Simulation summary

formula; space group; method; result
W3O4F10; P1; r2SCAN+D4; magnetic moment 0.00 μB per atom
hexagonal PbBa2I6; P-62m, #189; r2SCAN+rVV10; volume 39.1 Å³ per atom
orthorhombic YPS; Pnma, #62; r2SCAN+rVV10; "density 4.25 g/cm³; energy above competing phases -61 meV/atom; cohesive energy 5.50 eV/atom"
monoclinic LiBPO4F; Cc, #9; an optimally tuned hybrid; computed band gap 10.96 eV
cubic Bi2ThBa; Fm-3m, #225; r2SCAN+rVV10; volume 33.9 Å³ per atom
trigonal InAg2CsSb2; P-3m1, #164; r2SCAN+rVV10; volume 29.6 Å³ per atom
rhombohedral AlKSiO4; R-3m, #166; a learned potential, which relaxed it where DFT didn't; "volume, as a learned potential alone relaxes it 14.66 Å³ per atom; formation energy, as a learned potential alone relaxes it -3.155 eV per atom; energy above rivals, as a learned potential alone relaxes it 16 meV per atom"
B2 MgCe; Pm-3m, #221; GGA-PBE; "density 4.76 g/cm³; energy above competing phases 88 meV/atom; cohesive energy 2.87 eV/atom; states at Fermi level 1.76 per eV per atom"
rhombohedral NbTiN2; R3m, #160; r2SCAN meta-GGA; formation energy -1.56 eV per atom
hexagonal LuRbSe2; P63/mmc, #194; HSE06 hybrid DFT; computed band gap 2.96 eV
tetragonal ZnLiPS4; P-421m, #113; r2SCAN+rVV10; "density 2.64 g/cm³; energy above competing phases 23 meV/atom; cohesive energy 3.50 eV/atom"
orthorhombic NiNbSi; Pnma, #62; r2SCAN meta-GGA; bulk modulus 222 GPa